First-principles data

When HfMoAl (space group Pnma, orthorhombic) is calculated with DFT-r2SCAN, the unscreened plasma frequency is 3.56 eV, the r.m.s. Fermi speed is 4.16 ×10⁵ m/s, the figure of merit ρ0λ is 16.7 ×10⁻¹⁶ Ω m², the minimum unscreened plasma frequency is 2.69 eV, the maximum plasma energy ħω_p is 4.64 eV and the ρλ along the most favorable axis is 9.97 ×10⁻¹⁶ Ω m².

We ran DFT-r2SCAN on KBeP (space group C2/m, monoclinic) and found that its cell volume per atom is 22.7 Å^3/atom.

When YNiSb (space group P63mc, hexagonal) is calculated with DFT-r2SCAN, the interband part of Im ε(ω) at a photon energy of 3 eV is 13 and the interband part of Im ε(ω) at a photon energy of 5 eV is 9.1.

We ran r2SCAN+rVV10 shifted to the HSE06 gap on C4H16Cl2N2O10 (space group P21/c) and found that its refractive index for 589 nm light polarised parallel to the b-axis is 1.57, its RI (λ = 589 nm, ⊥ ab plane) is 1.57 and its refractive index na at 589 nm is 1.58.

When TiNi14Sb (space group P4/mmm, tetragonal) is calculated with DFT-r2SCAN, the net magnetization is 0.43 T and the Fermi-level spin polarization is -78 %.

We ran DFT-r2SCAN on Na2NpO2Cl4 (space group C2/m, monoclinic) and found that its electron band mass is 6.90 m_e.

When CaSnP (space group P4/nmm, tetragonal) is calculated with r2SCAN+rVV10, the cell volume per atom is 25.3 Å^3/atom.

When LaNiCuAl5 (space group Imm2, orthorhombic) is calculated with DFT-r2SCAN, the principal EFG component Vzz at the La site is 11.6 ×10²¹ V/m², the EFG asymmetry parameter η at the La site is 0.07, the magnitude of the La quadrupole coupling constant is 57.9 MHz, the frequency of the uppermost La NQR line is 12.4 MHz, the principal EFG component Vzz at the Ni site is 1.98 ×10²¹ V/m² and the EFG asymmetry parameter η at the Ni site is 0.76.